First-principles data

Crystal  Symmetry  Case  Method  Remark  Result
Ga-Zn-O in the amorphous phase (Ga:Zn at. ratio 2:1)  -  O atom (bonded to 2 Ga and 1 Zn; 3.24 Å from the defect) at an O vacancy (charge 0; the missing O was bonded to 2 Ga and 1 Zn; nearest metals Ga at 1.4 Å, Ga at 1.5 Å, Zn at 2.1 Å, Zn at 3.1 Å and Ga at 3.1 Å)  HSE06 on r2SCAN geometries  such values missed their lab check; a learned potential made the glass  ¹⁷O quadrupolar coupling constant C_Q 5.41 MHz
ZnO  -  manganese dopant on a zinc site, q = +1, S = 4/2, without phonon–carrier scattering, orientational average  HSE06 (partly with r2SCAN force constants) + T-matrix and Boltzmann transport  the same calculation in r2SCAN missed its lab check on dopants that give free carriers; the defect's scattering is probably a little low; leaves out scattering by the defect's spin or reorientation; from a small supercell, whose images affect the defect strongly  defect concentration at which κ_latt(300 K) is 10% below its defect-free value 2.3e+19 cm^-3; defect concentration at which κ_latt(300 K) is 50% below its defect-free value 3e+20 cm^-3
polar orthorhombic Hf0.5Zr0.5O2 (space group 29) with a cation-site Sn fraction of 6.25%  -  epitaxially strained to the (001) plane of the polar phase at +2% biaxial strain, in its own lowest-energy orientation, single Hf15Zr15Sn2O64 SQS  HSE06 on r2SCAN+rVV10 geometries  not checked against measurements  energy above the polar Pca2_1 film -12.7 meV per formula unit
C  Fd-3m  Al on C's site next to B on C's site, charge -1, spin 1/2, about C3v symmetry, nucleus: B with 3 C at 1.54 Å and 1 Al at 1.86 Å, part of the defect and with the most spin  DD-PBE0 on HSE06 geometries  -  a_iso(¹¹B) 34.0 MHz; ¹¹B anisotropic hyperfine constant b (A∥ = a + 2b) 41.9 MHz; boron-11 quadrupole coupling constant (QCC) 1.18 MHz; spin-up minus spin-down electron count in the atom's Voronoi cell 0.455 electrons